Calculated properties

Q: What does scalar-relativistic r²SCAN give for an isolated neutral S–Sb atom pair (lowest state found, positive when the dipole vector (− to +) points toward Sb)?
A: The μ at 2 Å separation is 1.44 D and the μ at 2.2 Å separation is 2.16 D.

Q: What does transition-state theory on ωB97M-V//r²SCAN+rVV10 give for the reaction O-H* + BuCHCH2 → O-(BuCHCH2·H)* (BuCHCH2 = 1-hexene) on amorphous HfO<sub>2</sub> with 6.7×10¹⁴ OH/cm² (A = 1.19 nm², P = 10 Pa) (remark: r2SCAN+rVV10 missed its lab check on sticking probabilities; one patch of a glass that a learned potential made)?
A: The Arrhenius activation energy E<sub>a</sub> with the adsorbed state as initial state, T = 250 °C is 2.05 eV, the log10 of the first-order rate constant for reaction of the adsorbed species, in s⁻¹, at 250 °C is -9.6 and the log10 of the forward turnover frequency in s⁻¹ at 250 °C, neglecting the reverse reaction is -14.1.

Q: What does r2SCAN meta-GGA give for interstitial Co in wurtzite GaN (P63mc) (net spin 3 μB at charge +2 and 2 μB at charge +1) (remark: such values missed their lab check)?
A: The reorganisation energy λ for q = +2, starting at the q = +1 equilibrium geometry is 0.53 eV, the Huang–Rhys factor in charge state +2, starting from the geometry of charge state +1 is 12, the effective phonon energy at charge +2, +2/+1 configuration coordinate is 39 meV, the reorganisation energy λ for q = +1, starting at the q = +2 equilibrium geometry is 0.54 eV, the Huang–Rhys factor in charge state +1, starting from the geometry of charge state +2 is 12 and the effective phonon energy at charge +1, +2/+1 configuration coordinate is 39 meV.

Task: estimate the optB88-vdW//rev-vdW-DF2 result for cyclo[CH<sub>2</sub>CH<sub>2</sub>CH<sub>2</sub>CH<sub>2</sub>CH]_ads → cyclo[CH<sub>2</sub>CH<sub>2</sub>CH<sub>2</sub>CHCH]_ads + H_ads at the Si/Ti-terminated Ti<sub>5</sub>Si<sub>3</sub>(0001) surface (remark: the same calculation in rev-vdW-DF2 missed its lab check; the program warned about an electronic state).
Answer: energy barrier for the surface reaction from the adsorbed initial state 0.91 eV

Task: estimate the HSE06 + transition-state theory with a kT/h prefactor result for an O vacancy near the interface of amorphous HfO2 on amorphous InGaZnO4 (5.6 Å into the amorphous HfO2 from interface 2, total charge +2, reaction: H in the O vacancy + H on a nearby anion → the vacancy + H2) (remark: one path at one site in one model; the H2 is bound to the site; an end point may not be fully relaxed; may include a change elsewhere in the stack; more than one step, with one saddle converged; the reactants have a lower arrangement; not checked against measurements).
Answer: log10(k<sub>forward</sub> [s⁻¹]), ZPE included, at 125 °C 10.8 and log10(k<sub>forward</sub> [s⁻¹]), ZPE included, at 400 °C 11.9

Task: estimate the DD-r²SCAN result for Au on Si's site next to In on Si's site in diamond cubic Si (Fd-3m) (net spin 1 μB at charge -1 and 0 μB at charge -2).
Answer: configuration coordinate displacement ΔQ for the -1/-2 transition 2.32 amu^½ Å and maximum displacement of any atom between the q = -1 and q = -2 geometries 0.12 Å

Task: estimate the r²SCAN+rVV10 result for an individual Ru adatom on a one-atom-thick Ni overlayer lattice-matched to its Ru(0001) substrate (remark: this method missed its lab check on metal adatoms; the adatom is metastable, as it's lower once it enters or rearranges the surface; it's partly embedded in the top layer; the program warned about an electronic state; the added element's arrangement is assumed).
Answer: adsorption energy referenced to the isolated gas-phase atom (negative if bound) -5.072 eV

Q: What does rev-vdW-DF2 give for the reaction SiH3I* → SiH3* + I* on Ni-terminated δ-Ni2Si(100) (axes b < a < c) (remark: it probably has a faster way to split)?
A: The Si-I bond length in the transition state (breaking bond) is 3.49 Å, the modulus of the imaginary harmonic frequency of the transition structure on a rigid slab is 135 1/cm, the Bader charge on the adsorbate in the transition state (net) is -0.03 e and the ZPE correction to the forward barrier is -0.01 eV.